Computed values

## SnGeO4 (Pnc2)
rev-vdW-DF2 results
alloy formation enthalpy from the Pbcn parent compounds SnO2 and GeO2: 35.58 meV per atom

## Sn3GeO8 (P2)
rigid-ion Morse (force field) results
alloy formation enthalpy from the Pbcn parent compounds SnO2 and GeO2: 16.18 meV per atom